MACE-MPA-0 (machine-learned potential) gives rhombohedral Ta₄Cr (R3̄m) (on the lattice of V4Cr) (remark: without LO-TO splitting) a top zone-centre optical mode of 362 cm-1.
GGA-PBEsol gives orthorhombic Al₂Ga₃N₅ (Imm2) a cell volume per atom of 11.0 Å3/atom.